First-principles data

ordered Hf0.25Zr0.75O2 [Amm2], -3% (001) biaxial strain
functional: PW91
calculated Eg^dir: 4.347 eV

ordered Mg0.2Hg0.6Zn0.2Te [Imm2], -0.75% (100) biaxial strain
functional: GGA-PBEsol
remark: doubtful: the gap is so narrow that the bands may be crossed or inverted
calculated Eg^dir: 0.078 eV